Relaxed structures from a DFT study of interstitial H in amorphous SnO2

They can include metastable forms and reference structures, such as a clean host or a free molecule. Learned potentials proposed many of the starting structures, and made any amorphous part.

A periodic cell (HO104Sn52, charge +1), relaxed in HSE06:
157
Lattice="12.7492 0 0 0 12.7492 0 0 0 12.7492" pbc="T T T"
O 9.736 5.935 0.116
O 1.879 7.764 0.116
Sn 4.038 4.026 0.234
O 5.818 7.564 0.436
O 6.594 1.024 0.498
Sn 1.118 1.381 0.471
Sn 8.802 7.699 0.532
Sn 10.164 2.089 0.572
O 5.957 4.543 0.564
O 0.078 6.024 0.706
O 3.241 2.284 0.761
O 8.536 3.336 0.814
Sn 12.259 10.067 0.799
O 1.602 10.338 0.917
O 11.848 0.967 1.237
O 6.508 11.337 1.242
O 0.641 3.165 1.384
Sn 1.946 6.213 1.479
O 3.808 9.328 1.548
O 7.797 9.14 1.583
Sn 5.814 9.33 1.62
O 3.848 5.547 1.654
O 9.289 0.726 1.782
O 7.825 6.301 1.754
O 10.162 8.257 1.837
O 10.658 10.875 1.798
Sn 5.835 6.044 1.938
O 2.006 0.511 2.024
O 10.755 3.506 2.035
Sn 9.207 4.867 2.065
Sn 7.321 0.152 2.243
Sn 3.908 1.419 2.42
O 5.304 2.764 2.569
O 0.093 9.309 2.621
Sn 2.174 9.541 2.749
Sn 10.889 12.599 2.716
Sn 9.266 9.656 2.925
O 5.234 0.051 2.981
O 2.089 7.475 2.985
Sn 12.425 3.538 3.114
O 0.634 5.256 3.127
O 5.59 7.693 3.114
O 5.963 10.169 3.447
O 8.545 11.594 3.388
O 8.283 3.673 3.453
O 2.982 11.41 3.546
O 12.57 11.755 3.732
O 5.761 5.097 3.801
O 9.858 5.682 3.778
Sn 1.483 0.094 3.943
O 7.413 1.212 3.963
O 0.135 1.722 4.087
Sn 6.467 3.133 4.109
O 2.987 1.515 4.192
O 10.347 0.547 4.512
O 2.827 4.926 4.466
O 8.241 8.817 4.505
Sn 4.825 11.459 4.459
Sn 12.433 9.708 4.553
O 10.473 9.91 4.556
Sn 1.366 6.298 4.689
O 1.728 9.642 4.75
O 11.369 3.607 4.797
Sn 6.271 8.687 4.825
O 12.666 7.682 5.038
Sn 9.384 4.29 5.108
Sn 4.425 5.916 5.063
Sn 8.453 12.726 5.222
O 3.005 7.311 5.438
O 4.587 9.699 5.497
O 6.691 11.589 5.533
Sn 11.549 1.751 5.688
O 5.162 2.509 5.694
O 7.346 3.899 5.808
O 1.697 0.159 5.95
O 5.75 7.088 5.959
Sn 3.437 1.433 6.142
O 9.599 2.373 6.13
H 3.195 4.441 6.206
O 4.443 12.479 6.206
Sn 9.132 9.505 6.264
Sn 2.924 9.045 6.421
O 10.331 7.906 6.548
O 0.484 5.712 6.583
O 12.507 9.915 6.588
O 9.223 11.444 6.583
O 7.103 9.121 6.743
O 7.451 1.045 6.779
O 3.863 4.893 6.766
O 11.944 0.114 6.985
O 9.898 4.979 6.997
Sn 12.48 7.795 7.035
O 2.572 2.691 7.272
Sn 6.453 2.793 7.255
Sn 6.195 12.345 7.331
O 11.853 2.828 7.408
Sn 0.957 11.64 7.405
O 2.602 10.633 7.481
O 1.614 8.038 7.657
O 7.545 6.382 7.843
Sn 9.819 3.026 8.014
Sn 6.132 7.83 7.967
O 4.167 8.208 8.022
Sn 12.369 4.69 8.085
Sn 9.566 6.809 8.06
O 5.245 1.232 8.221
O 11.613 6.624 8.442
O 7.939 3.451 8.483
O 9.14 8.909 8.514
Sn 3.278 4.076 8.573
O 5.47 3.916 8.708
O 9.636 1.168 8.815
Sn 11.116 12.517 8.792
O 1.719 0.106 8.936
O 7.219 11.761 8.894
O 12.518 11.056 9.021
O 1.097 3.802 9.078
O 10.812 4.051 9.395
Sn 2.743 7.604 9.37
Sn 7.16 5.084 9.46
O 3.127 5.709 9.549
O 6.401 9.174 9.54
Sn 1.195 1.844 9.819
O 9.721 11.507 9.825
O 3.162 2.516 9.902
O 9.062 6.13 9.867
O 5.976 6.618 9.913
Sn 8.204 10.045 9.855
O 12.208 0.806 10.086
O 0.969 7.774 10.132
Sn 4.879 1.578 10.192
Sn 8.44 0.333 10.256
O 6.877 1.544 10.505
Sn 0.829 11.676 10.7
O 2.215 10.293 10.82
O 3.88 8.138 10.991
O 7.981 4.226 11.087
Sn 10.057 4.925 11.129
O 12.071 5.605 11.058
O 4.599 12.635 11.117
Sn 5.901 8.161 11.254
O 7.726 11.451 11.343
O 7.997 8.493 11.547
O 1.78 0.416 11.63
O 0.828 2.658 11.622
O 5.165 3.043 11.565
O 9.07 1.477 11.759
Sn 0.155 7.307 11.803
O 11.042 3.485 12.155
O 5.219 9.975 12.242
O 12.268 11.451 12.156
Sn 6.006 11.911 12.204
Sn 7.12 2.802 12.267
O 11.642 8.66 12.321
Sn 0.18 4.299 12.421
Sn 2.998 9.422 12.372
O 2.244 4.881 12.572

A periodic cell (HO104Sn52, charge -1), relaxed in r2SCAN:
157
Lattice="12.7492 0 0 0 12.7492 0 0 0 12.7492" pbc="T T T"
O 9.789 5.979 0.091
O 1.795 7.732 0.17
Sn 1.142 1.343 0.419
O 5.914 7.546 0.428
Sn 4.12 3.984 0.538
Sn 8.819 7.748 0.501
Sn 10.227 2.069 0.551
O 3.144 2.249 0.72
O 8.7 3.432 0.716
O 0.023 5.984 0.742
O 6.093 4.55 0.783
Sn 12.251 10.024 0.787
O 6.57 1.418 0.852
O 1.596 10.305 0.903
O 6.268 11.475 0.952
O 11.894 0.904 1.19
O 0.653 3.115 1.387
Sn 1.926 6.182 1.539
O 3.801 9.236 1.543
O 7.828 9.301 1.464
Sn 5.824 9.445 1.541
O 3.899 5.643 1.725
O 9.322 0.718 1.757
O 7.911 6.393 1.807
O 10.656 10.854 1.767
O 2.001 0.345 1.917
O 10.145 8.234 1.887
Sn 9.28 4.912 2.025
Sn 5.906 6.125 2.022
Sn 7.305 0.105 2.126
O 10.788 3.473 2.063
Sn 3.912 1.273 2.265
O 4.951 2.921 2.577
O 0.099 9.206 2.591
Sn 10.903 12.586 2.69
Sn 2.193 9.485 2.75
Sn 9.238 9.678 2.912
O 5.271 0.07 3.011
O 5.675 7.817 3.048
Sn 12.46 3.494 3.119
O 2.134 7.421 3.072
O 0.729 5.196 3.154
O 8.238 3.726 3.346
O 8.497 11.601 3.344
O 6.002 10.257 3.398
O 3.001 11.355 3.517
O 12.57 11.671 3.683
O 9.934 5.65 3.783
Sn 1.477 0.026 3.867
O 7.41 1.242 3.87
O 5.755 5.126 3.852
O 0.103 1.638 4.019
Sn 6.417 3.114 3.969
O 2.949 1.445 4.056
O 10.34 0.511 4.488
O 8.233 8.814 4.487
Sn 12.416 9.632 4.519
O 10.46 9.917 4.538
Sn 4.834 11.479 4.478
O 2.808 4.748 4.739
O 11.405 3.582 4.816
Sn 1.413 6.2 4.784
Sn 6.256 8.7 4.789
O 1.723 9.589 4.751
O 12.674 7.612 5.023
Sn 9.347 4.241 5.064
Sn 8.399 0.064 5.219
Sn 4.454 5.649 5.327
O 4.556 9.674 5.431
O 5.145 2.424 5.537
O 3.034 7.154 5.606
O 6.67 11.614 5.564
Sn 11.547 1.705 5.671
O 7.328 3.863 5.708
O 1.651 0.16 5.887
O 5.726 7.106 5.936
Sn 3.381 1.476 6.009
O 9.564 2.315 6.064
O 4.385 12.504 6.204
Sn 9.12 9.527 6.262
Sn 2.919 8.993 6.404
O 10.294 7.863 6.499
O 12.45 9.886 6.548
O 9.227 11.485 6.548
O 0.429 5.688 6.621
O 7.376 1.132 6.748
O 7.086 9.13 6.727
O 11.927 0.064 6.946
O 4.77 4.658 7.028
O 9.877 4.937 6.967
Sn 12.419 7.758 7.02
O 2.528 2.742 7.159
Sn 6.272 2.936 7.193
Sn 0.943 11.614 7.345
O 11.786 2.766 7.415
O 2.603 10.617 7.427
Sn 6.158 12.427 7.37
O 1.537 8.081 7.667
O 7.512 6.339 7.843
Sn 6.098 7.793 7.912
Sn 9.737 2.975 7.975
Sn 9.525 6.776 8.043
O 4.136 8.246 8.033
Sn 12.318 4.638 8.117
O 5.212 1.268 8.259
O 7.86 3.475 8.399
Sn 3.337 4.05 8.446
O 11.564 6.606 8.469
O 9.152 8.905 8.473
O 9.582 1.126 8.784
O 7.333 11.773 8.825
Sn 11.086 12.48 8.762
O 1.718 0.06 8.872
O 12.51 10.994 8.966
O 1.039 3.734 9.063
O 5.468 3.68 9.115
O 2.896 5.72 9.254
O 10.73 4.003 9.387
Sn 2.667 7.641 9.351
Sn 7.131 5.032 9.502
O 6.402 9.092 9.519
Sn 1.201 1.802 9.791
O 3.126 2.551 9.841
Sn 8.201 10.026 9.842
O 9.041 6.122 9.877
O 5.881 6.527 9.889
O 9.756 11.463 9.856
O 12.195 0.763 10.048
H 5.242 11.355 10.059
O 0.928 7.897 10.21
Sn 8.442 0.3 10.312
Sn 4.925 1.818 10.274
Sn 0.841 11.606 10.628
O 6.902 1.544 10.667
O 2.332 10.3 10.781
O 12.113 5.561 11.008
O 3.818 7.966 11.008
O 8 4.204 11.104
Sn 10.054 4.889 11.135
Sn 5.877 8.05 11.228
O 7.71 11.389 11.345
O 1.744 0.376 11.542
O 8.003 8.45 11.489
O 0.85 2.636 11.599
O 4.503 0.488 11.693
O 9.233 1.388 11.74
O 5.164 3.264 11.698
Sn 5.71 11.699 11.711
Sn 0.079 7.269 11.828
O 12.271 11.345 12.079
O 11.106 3.484 12.152
O 5.107 9.796 12.212
O 11.527 8.603 12.346
Sn 7.09 2.911 12.412
Sn 0.241 4.278 12.426
Sn 2.957 9.321 12.364
O 2.282 4.851 12.707

A periodic cell (HO104Sn52, charge -1), relaxed in HSE06:
157
Lattice="12.7492 0 0 0 12.7492 0 0 0 12.7492" pbc="T T T"
O 9.777 5.935 0.133
O 1.848 7.692 0.177
Sn 1.131 1.345 0.442
Sn 10.235 2.051 0.546
Sn 4.072 3.976 0.522
O 5.787 7.505 0.485
Sn 8.753 7.678 0.55
O 3.153 2.228 0.739
O 8.698 3.392 0.696
O 6.607 1.421 0.805
O 6.034 4.542 0.795
O 0.046 5.978 0.756
Sn 12.263 10.047 0.786
O 1.591 10.264 0.903
O 6.329 11.456 0.913
O 11.898 0.909 1.222
O 0.645 3.116 1.4
O 7.782 9.239 1.515
Sn 1.921 6.162 1.564
O 3.781 9.266 1.575
Sn 5.799 9.412 1.559
O 9.324 0.716 1.761
O 3.86 5.574 1.775
O 7.858 6.316 1.806
O 10.668 10.853 1.778
O 10.108 8.23 1.861
O 1.974 0.37 1.952
O 10.786 3.463 2.05
Sn 9.264 4.869 2.018
Sn 7.3 0.107 2.081
Sn 5.853 6.11 2.054
Sn 3.885 1.28 2.304
O 4.977 2.881 2.591
O 0.091 9.249 2.611
Sn 10.889 12.584 2.697
Sn 2.168 9.481 2.759
O 5.223 0.02 2.95
Sn 9.229 9.666 2.898
Sn 12.444 3.496 3.121
O 2.106 7.419 3.072
O 5.649 7.793 3.09
O 0.745 5.174 3.182
O 8.234 3.691 3.343
O 8.485 11.585 3.306
O 5.954 10.238 3.394
O 2.949 11.365 3.546
O 12.543 11.693 3.721
O 7.373 1.206 3.828
O 9.892 5.635 3.759
Sn 1.445 0.041 3.895
O 5.731 5.104 3.865
Sn 6.419 3.096 3.972
O 2.919 1.463 4.07
O 0.089 1.66 4.053
O 10.311 0.524 4.486
O 8.205 8.825 4.479
Sn 12.413 9.633 4.538
O 10.456 9.87 4.521
Sn 4.793 11.473 4.453
O 11.379 3.59 4.792
O 2.813 4.765 4.784
Sn 1.421 6.203 4.799
Sn 6.232 8.707 4.8
O 1.717 9.572 4.752
O 12.685 7.611 5.04
Sn 9.337 4.248 5.055
Sn 8.371 0.015 5.152
Sn 4.46 5.656 5.345
O 4.54 9.687 5.439
O 5.158 2.409 5.537
O 6.619 11.625 5.512
O 3.038 7.167 5.604
Sn 11.512 1.73 5.671
O 7.328 3.869 5.687
O 1.648 0.176 5.905
Sn 3.378 1.5 5.999
O 5.719 7.11 5.952
O 9.569 2.371 6.071
Sn 9.115 9.498 6.226
O 4.365 12.527 6.181
Sn 2.909 8.999 6.408
O 10.301 7.865 6.512
O 9.162 11.446 6.472
O 0.439 5.691 6.631
O 12.458 9.882 6.558
O 7.397 1.14 6.667
O 7.072 9.132 6.723
O 9.836 4.967 6.948
O 11.919 0.106 6.961
O 4.805 4.63 7.016
Sn 12.437 7.757 7.025
O 2.572 2.756 7.171
Sn 6.294 2.958 7.173
Sn 6.142 12.485 7.277
O 11.782 2.82 7.39
O 2.576 10.623 7.414
Sn 0.942 11.644 7.367
O 1.548 8.082 7.679
O 7.521 6.374 7.866
Sn 6.1 7.803 7.919
Sn 9.748 3.038 7.967
Sn 9.539 6.771 8.032
O 4.145 8.258 8.034
Sn 12.366 4.64 8.138
O 5.278 1.317 8.235
O 7.862 3.513 8.383
O 9.14 8.947 8.424
Sn 3.397 4.036 8.455
O 11.576 6.603 8.451
O 9.594 1.198 8.783
O 7.236 11.831 8.766
Sn 11.128 12.586 8.798
O 1.726 0.066 8.906
O 12.515 11.066 8.99
O 1.06 3.719 9.081
O 5.49 3.699 9.124
O 2.917 5.716 9.185
Sn 2.7 7.625 9.348
O 10.747 4.045 9.38
Sn 7.153 5.057 9.507
O 6.444 9.057 9.537
Sn 8.134 10.168 9.618
O 9.723 11.529 9.723
Sn 1.255 1.813 9.834
O 3.178 2.536 9.829
O 9.067 6.116 9.861
O 5.882 6.52 9.894
O 12.232 0.849 10.059
H 5.222 11.178 10.101
Sn 5.006 1.847 10.246
O 0.981 7.85 10.227
Sn 8.48 0.355 10.323
Sn 0.878 11.612 10.648
O 6.993 1.633 10.687
O 2.337 10.298 10.83
O 12.116 5.576 11.049
O 3.848 7.982 10.99
O 7.995 4.241 11.123
Sn 10.066 4.908 11.147
O 7.724 11.385 11.239
Sn 5.905 8.01 11.269
O 1.749 0.387 11.573
O 4.597 0.468 11.584
O 0.882 2.65 11.633
O 7.93 8.273 11.586
O 9.477 1.22 11.715
O 5.137 3.271 11.699
Sn 5.734 11.639 11.691
Sn 0.13 7.264 11.849
O 12.299 11.365 12.082
O 11.102 3.489 12.155
O 5.117 9.757 12.264
Sn 0.225 4.274 12.445
O 11.614 8.611 12.364
Sn 2.977 9.291 12.38
Sn 7.033 2.993 12.452
O 2.272 4.845 12.715

A periodic cell (HO104Sn52, charge -1), relaxed in r2SCAN:
157
Lattice="12.7492 0 0 0 12.7492 0 0 0 12.7492" pbc="T T T"
O 9.76 5.965 0.101
O 1.801 7.789 0.127
Sn 1.176 1.273 0.36
O 3.254 1.848 0.362
O 6.036 7.598 0.368
Sn 3.964 3.875 0.484
Sn 8.743 7.717 0.496
O 6.582 1.096 0.563
Sn 10.222 2.044 0.567
O 0.05 5.985 0.718
O 8.637 3.339 0.811
Sn 12.288 10.032 0.774
O 6.017 4.34 0.88
O 1.64 10.365 0.909
O 11.858 0.892 1.23
O 6.364 11.407 1.215
O 0.705 3.056 1.344
O 3.952 5.855 1.335
Sn 1.962 6.21 1.469
O 3.834 9.235 1.494
O 7.843 9.281 1.482
Sn 5.844 9.374 1.582
O 9.285 0.696 1.762
O 7.862 6.306 1.783
O 10.123 8.174 1.85
O 10.678 10.811 1.774
O 1.91 0.429 2.011
O 10.849 3.495 2.036
Sn 9.326 4.912 2.04
Sn 5.857 6.053 1.971
Sn 7.33 0.139 2.261
Sn 3.751 1.423 2.305
O 3.786 3.366 2.404
H 5.952 2.586 2.566
O 0.134 9.196 2.566
Sn 2.228 9.48 2.732
Sn 10.866 12.544 2.71
Sn 9.272 9.627 2.913
O 5.232 0.235 3.008
O 2.175 7.414 3.037
O 5.702 7.777 3.026
Sn 12.541 3.466 3.089
O 0.794 5.183 3.11
O 8.427 3.711 3.44
O 6.006 10.244 3.423
O 8.599 11.572 3.386
O 3.028 11.345 3.48
O 12.562 11.645 3.709
O 5.689 5.077 3.808
O 10.002 5.739 3.757
Sn 1.473 12.737 3.934
O 7.534 1.194 3.971
Sn 6.575 3.131 4.041
O 0.156 1.649 4.063
O 2.98 1.352 4.17
Sn 4.849 11.522 4.442
O 10.395 0.519 4.516
O 8.233 8.793 4.489
Sn 12.44 9.617 4.502
O 10.477 9.867 4.549
O 1.742 9.594 4.731
O 11.497 3.628 4.804
Sn 1.422 6.199 4.761
Sn 6.249 8.687 4.795
O 2.77 4.727 4.862
O 12.69 7.603 5.01
Sn 9.492 4.326 5.075
Sn 8.498 0.03 5.292
Sn 4.452 5.631 5.329
O 4.571 9.702 5.427
O 5.195 2.422 5.541
O 3.059 7.174 5.552
O 6.716 11.637 5.552
Sn 11.601 1.745 5.68
O 7.38 3.929 5.742
O 1.661 0.115 5.933
O 5.737 7.087 5.935
Sn 3.438 1.463 6.088
O 9.625 2.37 6.054
O 4.409 12.468 6.215
Sn 9.129 9.495 6.263
Sn 2.942 8.998 6.388
O 10.31 7.851 6.511
O 12.47 9.867 6.533
O 0.422 5.705 6.638
O 9.279 11.447 6.637
O 7.092 9.129 6.721
O 7.451 1.151 6.779
O 11.923 0.07 6.923
O 4.772 4.642 7.035
O 9.934 4.967 6.992
Sn 12.443 7.742 7.021
O 2.511 2.729 7.178
Sn 6.292 2.995 7.195
Sn 0.928 11.572 7.337
Sn 6.184 12.464 7.335
O 11.818 2.782 7.44
O 2.598 10.59 7.45
O 1.57 8.064 7.641
O 7.532 6.347 7.845
Sn 6.112 7.799 7.92
Sn 9.745 2.989 7.969
O 4.154 8.251 8.021
Sn 12.317 4.664 8.144
Sn 9.537 6.804 8.076
O 5.199 1.345 8.152
O 7.878 3.51 8.423
Sn 3.298 4.068 8.451
O 11.566 6.629 8.496
O 9.135 8.915 8.478
Sn 11.043 12.451 8.698
O 1.692 0.042 8.835
O 9.576 1.129 8.754
O 12.447 10.956 8.932
O 7.212 11.824 8.897
O 5.485 3.72 9.138
O 1.064 3.77 9.079
O 3.04 5.753 9.295
Sn 2.689 7.667 9.348
O 10.725 4 9.398
Sn 7.128 5.069 9.527
O 6.373 9.198 9.482
Sn 1.193 1.781 9.755
O 3.126 2.536 9.831
Sn 8.183 10.06 9.848
O 9.707 11.477 9.844
O 9.037 6.14 9.902
O 5.936 6.63 9.888
O 12.179 0.707 10.001
O 0.906 7.711 10.119
Sn 4.956 1.828 10.167
Sn 8.435 0.349 10.288
O 6.929 1.628 10.631
Sn 0.758 11.6 10.586
O 2.149 10.182 10.728
O 4.642 0.009 10.931
O 12.08 5.544 11.023
O 3.851 8.074 11.004
Sn 10.048 4.894 11.137
O 7.969 4.257 11.162
Sn 5.886 8.202 11.204
O 7.679 11.473 11.366
O 1.753 0.314 11.471
O 8.023 8.544 11.457
O 0.765 2.574 11.563
O 9.263 1.388 11.723
O 5.13 3.155 11.701
Sn 0.098 7.26 11.808
O 12.264 11.405 12.118
Sn 5.928 12.013 12.148
O 11.058 3.481 12.167
O 5.157 10.026 12.165
O 11.584 8.636 12.306
Sn 2.978 9.417 12.336
Sn 7.058 2.918 12.418
Sn 0.206 4.237 12.423
O 2.217 4.792 12.641

A periodic cell (HO104Sn52, charge -1), relaxed in HSE06:
157
Lattice="12.7492 0 0 0 12.7492 0 0 0 12.7492" pbc="T T T"
O 9.728 5.957 0.096
O 1.845 7.754 0.122
Sn 1.161 1.287 0.382
O 3.221 1.847 0.399
O 5.999 7.601 0.374
O 6.616 1.09 0.545
Sn 3.958 3.855 0.516
Sn 8.709 7.705 0.497
Sn 10.218 2.036 0.553
O 0.073 5.987 0.727
O 8.633 3.322 0.789
Sn 12.291 10.043 0.78
O 6.002 4.359 0.866
O 1.634 10.326 0.909
O 11.851 0.902 1.238
O 6.385 11.407 1.21
O 0.679 3.059 1.365
O 3.943 5.822 1.386
Sn 1.969 6.201 1.485
O 3.827 9.257 1.502
O 7.818 9.257 1.499
Sn 5.831 9.368 1.587
O 9.294 0.703 1.771
O 7.843 6.286 1.764
O 10.104 8.201 1.803
O 10.691 10.825 1.785
O 1.875 0.425 2.03
O 10.841 3.509 2.015
Sn 9.306 4.895 2.03
Sn 5.845 6.054 1.982
Sn 7.336 0.146 2.236
Sn 3.721 1.39 2.315
O 3.848 3.317 2.418
H 5.99 2.581 2.544
O 0.13 9.231 2.582
Sn 2.215 9.482 2.735
Sn 10.868 12.557 2.712
Sn 9.27 9.627 2.897
O 5.199 0.218 2.994
O 2.152 7.419 3.031
O 5.7 7.774 3.029
Sn 12.512 3.477 3.097
O 0.802 5.168 3.136
O 8.421 3.697 3.43
O 5.956 10.236 3.42
O 8.584 11.559 3.361
O 2.995 11.353 3.506
O 9.96 5.729 3.739
O 12.541 11.658 3.738
O 5.687 5.077 3.812
O 7.516 1.168 3.946
Sn 6.57 3.124 4.025
Sn 1.442 12.746 3.955
O 0.126 1.661 4.083
O 2.941 1.362 4.171
Sn 4.823 11.521 4.444
O 10.368 0.518 4.514
O 8.21 8.812 4.469
Sn 12.44 9.614 4.516
O 10.479 9.816 4.528
O 1.74 9.577 4.726
O 11.459 3.627 4.785
Sn 1.435 6.201 4.769
Sn 6.232 8.694 4.792
O 2.79 4.749 4.872
O 12.705 7.599 5.024
Sn 9.471 4.329 5.065
Sn 8.469 12.73 5.243
Sn 4.466 5.635 5.338
O 4.562 9.707 5.439
O 5.207 2.405 5.529
O 3.066 7.182 5.546
O 6.674 11.634 5.534
Sn 11.558 1.754 5.679
O 7.375 3.917 5.716
O 1.654 0.116 5.945
O 5.733 7.096 5.934
Sn 3.442 1.475 6.062
O 9.617 2.408 6.059
Sn 9.119 9.469 6.232
O 4.408 12.492 6.217
Sn 2.933 8.998 6.387
O 10.311 7.862 6.532
O 12.483 9.858 6.54
O 0.429 5.697 6.637
O 9.236 11.407 6.561
O 7.469 1.134 6.73
O 7.093 9.114 6.706
O 11.906 0.099 6.947
O 4.811 4.616 7.021
O 9.883 4.988 6.973
Sn 12.457 7.733 7.021
O 2.574 2.737 7.182
Sn 6.309 2.989 7.17
Sn 6.195 12.481 7.311
O 11.8 2.82 7.412
O 2.572 10.585 7.438
Sn 0.924 11.591 7.357
O 1.579 8.052 7.646
O 7.528 6.368 7.864
Sn 6.119 7.813 7.918
Sn 9.744 3.03 7.961
O 4.161 8.242 8.016
Sn 12.353 4.652 8.148
Sn 9.54 6.8 8.073
O 5.269 1.367 8.162
O 7.865 3.527 8.403
Sn 3.369 4.04 8.46
O 11.574 6.612 8.471
O 9.114 8.909 8.48
Sn 11.075 12.524 8.745
O 9.586 1.173 8.762
O 1.68 0.045 8.865
O 7.202 11.832 8.871
O 12.45 11.008 8.953
O 1.072 3.732 9.075
O 5.484 3.733 9.158
O 3.035 5.73 9.244
Sn 2.714 7.636 9.335
O 10.732 4.032 9.383
Sn 7.132 5.078 9.526
O 6.381 9.192 9.484
Sn 1.224 1.785 9.799
O 3.161 2.511 9.822
Sn 8.173 10.082 9.806
O 9.693 11.505 9.788
O 9.047 6.127 9.889
O 5.949 6.633 9.901
O 12.2 0.759 10.028
O 0.957 7.69 10.138
Sn 4.997 1.83 10.17
Sn 8.445 0.361 10.281
O 6.966 1.652 10.647
Sn 0.776 11.607 10.606
O 2.159 10.206 10.769
O 4.69 0.026 10.944
O 3.865 8.095 10.98
Sn 10.056 4.904 11.136
O 12.085 5.552 11.058
O 7.967 4.255 11.151
Sn 5.896 8.202 11.208
O 7.678 11.471 11.325
O 1.735 0.335 11.494
O 8.006 8.534 11.473
O 0.781 2.595 11.593
O 9.362 1.294 11.711
O 5.113 3.119 11.734
Sn 0.138 7.254 11.817
O 12.282 11.405 12.124
Sn 5.949 11.991 12.147
O 11.052 3.487 12.164
O 5.163 10.022 12.177
O 11.654 8.639 12.311
Sn 2.984 9.396 12.341
Sn 7.033 2.944 12.428
Sn 0.195 4.239 12.451
O 2.219 4.769 12.689

A periodic cell (HO104Sn52, charge -1), relaxed in r2SCAN:
157
Lattice="12.7492 0 0 0 12.7492 0 0 0 12.7492" pbc="T T T"
O 9.814 5.928 0.106
O 1.853 7.748 0.14
Sn 1.104 1.147 0.316
O 5.768 7.592 0.418
O 6.564 1.018 0.515
Sn 8.886 7.72 0.487
Sn 10.187 2.048 0.577
Sn 4.117 3.832 0.572
O 3.099 2.12 0.667
O 6.029 4.553 0.658
O 0.09 5.907 0.664
O 4.003 12.28 0.714
O 8.595 3.343 0.77
Sn 12.195 9.984 0.798
O 1.532 10.307 0.908
O 6.553 11.286 1.166
O 11.749 0.882 1.309
O 0.587 2.99 1.262
H 3.831 11.489 1.251
Sn 1.956 6.15 1.471
O 3.802 9.401 1.535
O 7.842 9.126 1.56
Sn 5.844 9.363 1.6
O 9.215 0.687 1.747
O 7.86 6.349 1.707
O 3.861 5.527 1.774
O 10.603 10.794 1.799
Sn 5.856 6.081 1.948
O 10.193 8.176 1.907
O 1.825 0.402 2.044
O 10.757 3.497 2.034
Sn 9.233 4.893 2.019
Sn 7.316 0.067 2.235
Sn 3.854 1.053 2.194
O 5.052 2.7 2.389
O 0.072 9.254 2.628
Sn 2.16 9.488 2.746
Sn 10.766 12.528 2.737
Sn 12.467 3.442 3.043
O 2.109 7.423 3.007
Sn 9.253 9.592 2.963
O 5.356 0.068 3.116
O 0.737 5.152 3.096
O 5.626 7.74 3.06
O 8.228 3.711 3.345
O 8.598 11.585 3.433
O 6.022 10.181 3.463
O 3.03 11.373 3.49
O 5.691 5.053 3.785
O 9.852 5.689 3.776
O 12.508 11.705 3.794
O 7.472 1.263 3.9
Sn 6.396 3.087 3.92
Sn 1.451 0.036 3.955
O 3.018 1.378 4.073
O 0.168 1.699 4.112
O 10.333 0.563 4.528
O 8.231 8.762 4.534
Sn 4.855 11.451 4.505
Sn 12.413 9.717 4.558
O 10.444 9.9 4.596
Sn 1.376 6.231 4.712
O 11.383 3.591 4.76
O 2.759 4.758 4.758
Sn 6.246 8.639 4.812
O 1.731 9.64 4.758
O 12.667 7.686 4.99
Sn 9.357 4.257 5.061
Sn 8.431 0.08 5.287
Sn 4.423 5.663 5.267
O 5.17 2.454 5.489
O 3.02 7.188 5.535
O 4.564 9.666 5.474
O 6.704 11.64 5.589
Sn 11.569 1.739 5.682
O 7.343 3.92 5.674
O 5.73 7.055 5.949
O 1.671 0.161 5.968
Sn 3.422 1.498 6.019
O 9.588 2.357 6.102
O 4.378 12.483 6.22
Sn 9.088 9.548 6.299
Sn 2.905 9.009 6.402
O 0.361 5.749 6.523
O 10.276 7.901 6.541
O 12.462 9.916 6.604
O 9.257 11.5 6.636
O 7.063 9.123 6.74
O 7.406 1.179 6.767
O 11.935 0.082 6.991
O 4.745 4.653 6.972
O 10.002 4.961 7
Sn 12.407 7.804 6.99
O 2.482 2.745 7.155
Sn 6.286 3.032 7.152
Sn 6.133 12.499 7.346
O 11.845 2.741 7.448
O 2.586 10.597 7.505
Sn 0.957 11.642 7.451
O 1.541 8.041 7.639
O 7.534 6.372 7.876
Sn 6.09 7.805 7.947
Sn 9.716 2.963 8.01
Sn 12.173 4.728 7.963
O 4.128 8.236 8.005
O 5.147 1.431 8.067
Sn 9.529 6.854 8.111
O 7.866 3.573 8.364
Sn 3.321 4.135 8.391
O 11.578 6.684 8.485
O 9.101 8.949 8.524
O 9.562 1.124 8.809
O 7.214 11.816 8.838
Sn 11.031 12.451 8.768
O 1.004 3.982 8.925
O 1.723 0.198 8.967
O 5.474 3.788 9.126
O 12.526 11.084 9.075
O 3.043 5.769 9.337
Sn 2.659 7.661 9.329
Sn 1.068 2.041 9.446
O 10.74 3.99 9.382
Sn 7.137 5.085 9.548
O 6.338 9.183 9.512
O 3.088 2.638 9.757
O 9.077 6.152 9.926
O 5.923 6.631 9.921
Sn 8.119 10.071 9.898
O 9.668 11.488 9.902
O 12.174 0.832 10.021
Sn 4.907 1.865 10.092
O 0.954 7.981 10.227
Sn 8.332 0.316 10.283
O 6.917 1.699 10.426
O 4.676 0.028 10.759
Sn 0.743 11.883 10.797
O 3.794 8.163 10.947
O 2.247 10.588 10.888
O 12.139 5.526 10.985
O 8.025 4.218 11.115
Sn 10.099 4.868 11.137
Sn 5.833 8.198 11.242
O 7.518 11.486 11.334
O 0.945 2.537 11.405
O 7.982 8.517 11.524
O 9.06 1.453 11.761
O 5.151 2.98 11.765
Sn 0.124 7.235 11.811
O 11.117 3.407 12.119
O 12.098 11.318 12.098
O 5.128 9.985 12.18
Sn 5.714 12.017 12.233
Sn 7.149 2.761 12.277
Sn 0.318 4.167 12.329
Sn 2.937 9.457 12.333
O 11.527 8.526 12.361
O 2.33 4.77 12.664
